Simulation summary

LDA predicts that the (100) surface of Ge2Si (Imma) (7.9 Å film, hydrogen-capped) has an electron affinity of 3.02 eV.
PBE+D3(BJ) gives a sheet of BiSbSeTe2 (R3m) (2 layers) (remark: doubtful) an electron affinity of 4.54 eV.
PBE predicts that the (11-20) surface of InAl2Sb3 (P3m1) (9.0 Å film) has an electron affinity of 3.94 eV.
PBEsol gives a (0001)-oriented α-gallium(III) oxide surface (4.5 Å film) an electron affinity of 3.79 eV. In experiments on Ga2O3 (β), the electron affinity is 4 eV (bulk).
LDA predicts that a (11-20)-oriented 2H-aluminum phosphide surface (9.7 Å film) has an electron affinity of 3.94 eV.
PBE+D3 gives the (111) facet of cuprite (copper(I) oxide) (9.8 Å film) an electron affinity of 4.26 eV. Measurements on Cu2O (cuprite, Pn-3m) find an electron affinity of 3.1 eV (300 K, approximate value).
HSE06 predicts that the (010) facet of HZO (HfZrO4) (P2_1/m) (3.6 Å film) has an electron affinity of 1.95 eV.
LDA gives a two-dimensional crystal of 3R-tungsten disulfide (R3m) (1 layer) an electron affinity of 3.66 eV.
HSE03 gives a slab model of the (100) surface of germanium telluride (GeTe) (about 12 Å thick, with Pb for the outermost Ge) an electron affinity of 3.37 eV.
r2SCAN+D3(BJ)-ATM gives the (11-20) facet of cadmium zinc selenide (CdZnSe2) (P3m1) (8.2 Å film) an electron affinity of 3.88 eV.
PBEsol predicts that a (10-10)-oriented cinnabar cadmium telluride surface (P3_121) (5.2 Å film) has an electron affinity of 4.14 eV. Measurements on CdTe (cubic, F-43m) find an electron affinity of 4.28 eV.
PBEsol predicts that a (110)-oriented zinc-blende SiGe surface (7.9 Å film, hydrogen-capped) has an electron affinity of 3.41 eV.
PBEsol predicts that the (110) facet of chromium tantalate (CrTaO4) (I4_1md) (9.3 Å film) has an electron affinity of 5.23 eV.
optB86b-vdW predicts that a sheet of InGaTe2 (P63mc) (2 layers) (remark: doubtful) has an electron affinity of 4.22 eV.
PBEsol gives the (11-20) facet of scandium indium oxide (ScInO3) (R3c) (8.1 Å film) an electron affinity of 4.53 eV.
PBEsol gives the (110) surface of ScInN2 (P4/mmm) (4.6 Å film) an electron affinity of 3.80 eV.
LDA predicts that a slab model of the (100) surface of sodium hydrogen sulfide (NaHS) (about 11 Å thick (on the ordered crystal's own axes)) has an electron affinity of 2.41 eV.
PBE gives the (110) facet of cesium hexafluorogermanate (Cs2GeF6) (Fm-3m) (6.5 Å film) an electron affinity of 1.97 eV.
LAK predicts that the (010) surface of HfTiO4 (P21/m) (7.3 Å film) has an electron affinity of 3.78 eV.
LDA gives the (111) facet of cubic diamond (carbon) (16.4 Å film, hydrogen-capped) an electron affinity of 0.98 eV.
PBEsol predicts that a (100)-oriented t-zirconium dioxide surface (5.4 Å film) has an electron affinity of 2.18 eV. Experimentally, ZrO2 (phase not stated) has an electron affinity of 2.5 eV.
HSE06@PBE gives a two-dimensional crystal of 2H-tungsten ditelluride (1 layer) an electron affinity of 3.21 eV.
HSE06 gives a two-dimensional crystal of MoAsF (R3m) (2 layers) (remark: doubtful) an electron affinity of 4.82 eV.
PBE+D3 predicts that a two-dimensional crystal of BiSbS3 has an electron affinity of 5.06 eV.